First-principles data

HSE06 on r²SCAN geometries gives a Zn atom (bonded to 4 O; 3.84 Å from the defect) at interstitial H (charge -1; as a hydroxyl; nearest metals Zn at 2.3 Å, Zn at 2.4 Å, Ga at 2.4 Å, Zn at 2.7 Å and Zn at 2.9 Å) in amorphous indium gallium zinc oxide with an atomic ratio of In:Ga:Zn = 1:3:6 (remark: such values missed their lab check; a learned potential made the glass; metals trap two of the electrons, and in HSE06 such forms are almost never as stable as charge +1; the sign means little, as η is near 1) a ⁶⁷Zn quadrupolar coupling constant C_Q of -29.5 MHz.
r²SCAN gives a Zn atom (bonded to 4 O at 1.92 to 2.10 Å) in amorphous Ga-Zn oxide (Ga:Zn = 1:5) (defect-free, quenched sample 2) (remark: such values missed their lab check; a learned potential made the glass) a ⁶⁷Zn quadrupolar coupling constant C_Q of 23.4 MHz and an electric-field-gradient (EFG) asymmetry η of 0.40.
LAK on r²SCAN geometries predicts that a Zn atom (bonded to 4 O; 3.42 Å from the defect) at interstitial H (charge -1; as H on metal; nearest metals In at 1.8 Å, Zn at 2.3 Å, In at 2.8 Å, Zn at 3.0 Å and Zn at 3.1 Å) in amorphous indium gallium zinc oxide with an atomic ratio of In:Ga:Zn = 4:2:3 (remark: such values missed their lab check; a learned potential made the glass; usually not the lowest form at this charge) has a ⁶⁷Zn quadrupolar coupling constant C_Q of 28.4 MHz.
r²SCAN with semicore states predicts that a Zn atom (bonded to 4 O at 1.89 to 2.06 Å) in a-InGaZnO₄ cooled at a rate of 3 × 10¹² K/s (defect-free, quenched sample 7) (remark: such values missed their lab check; a learned potential made the glass; the sign means little, as η is near 1) has a ⁶⁷Zn quadrupolar coupling constant C_Q of -22.2 MHz.
HSE06 on r²SCAN geometries predicts that a Zn atom (bonded to 3 O; to 4 O without the defect; 3.50 Å from the defect) at an O vacancy holding one H (charge -1; as H on metal; the missing O was bonded to 2 In and 1 Ga; nearest metals Ga at 1.5 Å, In at 1.7 Å, In at 2.3 Å, Ga at 3.8 Å and In at 3.9 Å) in amorphous indium gallium zinc oxide with an atomic ratio of In:Ga:Zn = 2:1:1 (remark: such values missed their lab check; a learned potential made the glass; metals trap two of the electrons, and in HSE06 such forms are almost never as stable as charge +1) has a ⁶⁷Zn quadrupolar coupling constant C_Q of 49.0 MHz.
LAK on r²SCAN geometries predicts that a Zn atom (bonded to 4 O; to 5 O without the defect; 2.41 Å from the defect) at interstitial H (charge +1; as a hydroxyl; nearest metals Zn at 2.4 Å, Zn at 2.5 Å, Zn at 2.6 Å, Zn at 2.6 Å and Zn at 2.7 Å) in amorphous In-Zn mixed oxide with a molar In-to-Zn ratio of 1:5 (remark: such values missed their lab check; a learned potential made the glass; includes a lasting rearrangement of the glass) has a ⁶⁷Zn quadrupolar coupling constant C_Q of 19.0 MHz.
LAK on r²SCAN geometries gives a Zn atom (bonded to 4 O and 1 H; to 4 O without the defect; 1.91 Å from the defect) at interstitial H (charge -1; as H on metal; nearest metals In at 1.9 Å, Zn at 1.9 Å, Zn at 3.0 Å, In at 3.1 Å and In at 3.3 Å) in amorphous indium gallium zinc oxide with an atomic ratio of In:Ga:Zn = 5:1:6 (remark: such values missed their lab check; a learned potential made the glass; usually not the lowest form at this charge) a ⁶⁷Zn quadrupolar coupling constant C_Q of -17.7 MHz.
r²SCAN with semicore states gives a Zn atom (bonded to 4 O at 1.91 to 2.08 Å) in amorphous indium gallium zinc oxide with an atomic ratio of In:Ga:Zn = 3:1:2 (defect-free, quenched sample 6) (remark: such values missed their lab check; a learned potential made the glass) a ⁶⁷Zn quadrupolar coupling constant C_Q of -21.5 MHz.